First-principles data

When Sc3SbTe in P4/nmm is calculated with r2SCAN, the ρ is 5.30 g/cc, the E_compound − E_competing phases is 19 meV atom⁻¹, the crystal binding energy relative to isolated atoms is 4.44 eV atom⁻¹ and the electronic density of states at the Fermi level N(EF) is 0.67 per eV per atom. We ran PBEsol against the same mixture relaxed again on Ni₂ZrSb in P6₃/mmc (compare: mixture) and found that its E(compound) − E(competing-phase mixture) in PBEsol is -14 meV atom⁻¹. When the (023) face of Zr₃N₄ (zirconium(IV) nitride) in Cmcm is calculated with r2SCAN, the surface energy σ is 1.5 J/m². When Al₂₃VTe₁₂S₂₄ in P1 is calculated with r2SCAN, the theoretical VBM–CBM gap is 1.2 eV. We ran r2SCAN+rVV10 on LiTaTe₂ in P6₃/mmc and found that its total magnetic moment per atom is 0.0 Bohr magnetons per atom. When HgBe₂Te₃ in I-4m2 is calculated with r2SCAN+rVV10, the shear modulus is 27 GPa and the E is 70 GPa. When Mn₂O(AsO₄) in Pnnm is calculated with r2SCAN+U, the shear modulus is 37 GPa and the E is 97 GPa. When LaGdBi₃₀O₁₆Se₃₂ in Pm is calculated with r2SCAN+rVV10, the formation energy from the elements is -0.9 eV atom⁻¹.